Calculated properties

We ran DFT (PBEsol) on Sr2MgLi in P4mm and found that its volume is 35.5 Å³ per atom. When CdY2SiO6 in R-3 is calculated with AM05, the energy of formation is -2.78 eV per atom.